Computed values

DFT-r2SCAN gives Hf2NiPdGe2 in P-4m2 a density of 10.45 g/cm³, an energy above competing phases of 52 meV/atom and a cohesive energy of 5.65 eV/atom.
DFT-r2SCAN gives Pt2AlO6 in P42/mnm a density of 9.32 g/cm³, an energy above competing phases of -19 meV/atom, a cohesive energy of 4.91 eV/atom and a states at Fermi level of 0.37 per eV per atom.
DFT-r2SCAN gives Mg3Zr4NbN8 in R-3m a density of 5.90 g/cm³, an energy above competing phases of 53 meV/atom, a cohesive energy of 6.13 eV/atom and a states at Fermi level of 0.19 per eV per atom.
r2SCAN+D4 gives Ta2CSe2 in P-3m1 a density of 10.11 g/cm³ and a states at Fermi level of 0.166 per eV per atom.
DFT-r2SCAN predicts that ordered ScInTe1.5Se0.5 in R3m has a density of 5.50 g/cm³, a cohesive energy of 3.85 eV/atom and a states at Fermi level of 0.06 per eV per atom.
DFT-r2SCAN predicts that rutile MgF2 in P42/mnm has a density of 3.18 g/cm³, an energy above competing phases of -3803 meV/atom and a cohesive energy of 4.99 eV/atom. Experimentally, MgF2 (P42/mnm) has a density of 3.148 g/cm³ (theoretical density) and a cohesive energy of 336.82 kcal/mol (single crystal, atomization enthalpy at 298.15 K).
DFT-r2SCAN predicts that CsAgAuTaTe4 in Ama2 has a density of 6.40 g/cm³, an energy above competing phases of -2 meV/atom and a cohesive energy of 3.56 eV/atom.
r2SCAN+U gives Bi25FeO39 in P1 a density of 9.12 g/cm³ and an energy above competing phases of 5 meV/atom.
DFT-r2SCAN gives NaZn13 in Fm-3c a density of 6.60 g/cm³, a cohesive energy of 1.53 eV/atom and a states at Fermi level of 0.106 per eV per atom.
DFT-r2SCAN predicts that LiAgAl2Te4 in I-4 has a density of 4.64 g/cm³, an energy above competing phases of -1 meV/atom and a cohesive energy of 3.24 eV/atom.
DFT-PBEsol gives Mg13GeO12 in R-3m a density of 3.70 g/cm³, an energy above competing phases of 28 meV/atom and a states at Fermi level of 0.02 per eV per atom.
DFT-r2SCAN gives Mg8CuAg2In3 in P4/mmm a density of 4.77 g/cm³, an energy above competing phases of 36 meV/atom, a cohesive energy of 2.30 eV/atom and a states at Fermi level of 0.35 per eV per atom.
DFT-r2SCAN gives ScAs in P63/mmc a density of 4.71 g/cm³, an energy above competing phases of 83 meV/atom, a cohesive energy of 4.96 eV/atom and a states at Fermi level of 0.12 per eV per atom. In the lab, ScAs (Fm-3m) shows a cohesive energy of 945 kJ/mol (heats of formation).
r2SCAN+rVV10 predicts that Cs5SnP3 in P21/c has a density of 4.36 g/cm³ and a cohesive energy of 2.51 eV/atom.
r2SCAN+U gives PbBiCrTiO6 in R3 a density of 8.38 g/cm³.
r2SCAN+rVV10 gives RbY4BiTe4 in R3m a density of 5.95 g/cm³, an energy above competing phases of 16 meV/atom, a cohesive energy of 4.59 eV/atom and a states at Fermi level of 0.35 per eV per atom.
r2SCAN+U predicts that BiNiO3 in Pnma has a density of 8.53 g/cm³.
DFT-r2SCAN gives Lu4SiSe3 in I4/mmm a density of 8.87 g/cm³, an energy above competing phases of -36 meV/atom, a cohesive energy of 5.34 eV/atom and a states at Fermi level of 0.30 per eV per atom.
r2SCAN+rVV10 gives Li3Ti3Ta2Co5Ge5 in C2 a density of 8.39 g/cm³, an energy above competing phases of 4 meV/atom and a cohesive energy of 5.03 eV/atom.
DFT-r2SCAN predicts that ScIrSb in F-43m has a density of 9.49 g/cm³, an energy above competing phases of -81 meV/atom, a cohesive energy of 5.54 eV/atom and a states at Fermi level of 0.82 per eV per atom.
r2SCAN+U gives Be19CrO20 in P-3m1 a density of 3.20 g/cm³, an energy above competing phases of 19 meV/atom and a states at Fermi level of 0.01 per eV per atom.
DFT-r2SCAN predicts that Ti2VB3 in Cmcm has a density of 4.95 g/cm³, an energy above competing phases of 24 meV/atom, a cohesive energy of 6.32 eV/atom and a states at Fermi level of 0.51 per eV per atom.
DFT-r2SCAN predicts that BiPtO in P4/nmm has a density of 12.78 g/cm³, an energy above competing phases of 257 meV/atom, a cohesive energy of 4.12 eV/atom and a states at Fermi level of 0.39 per eV per atom.
DFT-r2SCAN gives GdFeNi2Cu2 in Cmmm a density of 8.89 g/cm³, an energy above competing phases of 60 meV/atom, a cohesive energy of 4.45 eV/atom and a states at Fermi level of 0.65 per eV per atom.
DFT-HSE06 gives ordered Na0.5Li0.5MoO2 in C2/m a density of 6.08 g/cm³.
DFT-r2SCAN predicts that CaTm3HO2F6 in P21/m has a density of 6.86 g/cm³.
DFT-r2SCAN gives Be2GeN2 in Cmc21 a density of 3.72 g/cm³, an energy above competing phases of 190 meV/atom and a cohesive energy of 4.94 eV/atom.
DFT-r2SCAN predicts that La3ThP4 in Pm-3m has a density of 5.92 g/cm³, an energy above competing phases of 16 meV/atom, a cohesive energy of 5.73 eV/atom and a states at Fermi level of 0.24 per eV per atom.
DFT-r2SCAN predicts that NaAgTa2O6 in R3 has a density of 8.15 g/cm³, an energy above competing phases of 5 meV/atom and a cohesive energy of 6.25 eV/atom.
DFT-r2SCAN gives HfSnO3 in R3m a density of 7.97 g/cm³, an energy above competing phases of 144 meV/atom and a cohesive energy of 6.33 eV/atom.
r2SCAN+U predicts that TaV2O6 in P1 has a density of 6.12 g/cm³ and an energy above competing phases of 87 meV/atom.
DFT-r2SCAN gives PrOs4Si2 in Cmmm a density of 14.01 g/cm³, an energy above competing phases of 33 meV/atom and a states at Fermi level of 0.55 per eV per atom.